formula; case; functional; remark; base-10 logarithm of the forward reaction rate constant in s⁻¹ at 200 °C; base-10 logarithm of the forward reaction rate constant in s⁻¹ at 300 °C; base-10 logarithm of the forward reaction rate constant in s⁻¹ at 400 °C
the reaction RuF5* → RuF4* + F* on Ru/Si-terminated CsCl-type RuSi(110) precovered with 4.1 I per nm²; 0.97 nm² cell; harmonic transition-state theory on rev-vdW-DF2; "this method missed its lab check on clean surfaces' barriers; the surface itself rearranges; an adsorbed state may be short-lived; it may split as it lands; the layer rearranges into a higher form than its reference, and a lower one may exist; no saddle, as the path falls straight to the products; may be too fast, as any rise to the separated fragments isn't counted"; 13.0; 13.1; 13.1
elementary step CH3OH* → CH3* + OH* over Ir(111) in the presence of 2.9 preadsorbed CH2CHCH2 species per nm²; lateral cell area: 1.03 nm²; harmonic transition-state theory on RPBE//rev-vdW-DF2; "the program warned about an electronic state; a lower path, on which other bonds change too, may exist; the reactant is unbound in this method, so this means little"; -13.0; -8.6; -5.4